compound & case & method & remark & result \\
\hline
a 5-layer stack of MoS2 in AbA CaC AcA BaB AbA stacking & sites lettered from the bottom, anions in capitals & rev-vdW-DF2 with spin-orbit coupling & not checked against measurements & change in average atomic-site electrostatic potential from layer 1 to layer 2 (numbered from the bottom up) 69.8 mV; change in average atomic-site electrostatic potential from layer 2 to layer 3 (numbered from the bottom up) 1.4 mV; change in average atomic-site electrostatic potential from layer 3 to layer 4 (numbered from the bottom up) 61.7 mV; change in average atomic-site electrostatic potential from layer 4 to layer 5 (numbered from the bottom up) -8.9 mV \\
van der Waals stack of 3 WS2 monolayers in an AbA–BaB–AbA arrangement & sites lettered from the bottom, anions in capitals & r2SCAN+rVV10 & not checked against measurements & change in average atomic-site electrostatic potential from layer 1 to layer 2 (numbered from the bottom up) 6.7 mV; net electron transfer from layer 1 to the overlying layer 2 -0.06 ×10¹² cm⁻²; change in average atomic-site electrostatic potential from layer 2 to layer 3 (numbered from the bottom up) -6.7 mV; net electron transfer from layer 2 to the overlying layer 3 0.06 ×10¹² cm⁻² \\
5-layer stack of BN in Ab Bc Cb Bc Ca stacking & sites lettered from the bottom, anions in capitals & r2SCAN+rVV10 & not checked against measurements & change in average atomic-site electrostatic potential from layer 1 to layer 2 (numbered from the bottom up) 142.4 mV; net electron transfer from layer 1 to the overlying layer 2 -3.29 ×10¹² cm⁻²; change in average atomic-site electrostatic potential from layer 2 to layer 3 (numbered from the bottom up) 5.6 mV; net electron transfer from layer 2 to the overlying layer 3 -0.01 ×10¹² cm⁻²; change in average atomic-site electrostatic potential from layer 3 to layer 4 (numbered from the bottom up) -0.9 mV; net electron transfer from layer 3 to the overlying layer 4 0.03 ×10¹² cm⁻² \\
5-layer stack of WSe2 in AbA BcB CbC AcA CbC stacking & sites lettered from the bottom, anions in capitals & rev-vdW-DF2 & not checked against measurements & change in average atomic-site electrostatic potential from layer 1 to layer 2 (numbered from the bottom up) -41.9 mV; change in average atomic-site electrostatic potential from layer 2 to layer 3 (numbered from the bottom up) 0.1 mV; change in average atomic-site electrostatic potential from layer 3 to layer 4 (numbered from the bottom up) 51.1 mV; change in average atomic-site electrostatic potential from layer 4 to layer 5 (numbered from the bottom up) -60.6 mV \\